At the r2SCAN meta-GGA level, the (01-11) surface of CaCu2F9 (space group P321) (ending in F over 3 F, from the bulk band edges) (remark: The work function lies outside the usual range, so it may be wrong; The electron affinity lies outside the usual range, so it may be wrong) shows an ionisation energy of 9.43 eV.